Calculated properties

With HSE06, we obtain for BaSr2Mg3O6 [C2] a calculated direct gap Eg,dir of 4.803 eV and a hole eff. mass (directional harmonic avg.) of 2.760 m_0.